Formula  Space group  Theory  Calculated bandgap energy [eV]
Rb2HfBr6  P-3m1  DD-r2SCANH with spin-orbit coupling  5.5